According to B3LYP-D4/C-PCM with no outer waters, [Pb(C<sub>2</sub>H<sub>4</sub>NO<sub>2</sub>)(OH)(H<sub>2</sub>O)](aq) (distorted seesaw, singlet, ligand bound by 1 amine N and 1 carboxyl O; ligand, in any protonation state: glycinate) has a lead–carboxyl oxygen bond length of 2.462 Å, a d(Pb–N_amine) of 2.498 Å, a Pb–O(hydroxide) bond distance of 2.242 Å and a d(Pb–OH2) of 2.755 Å.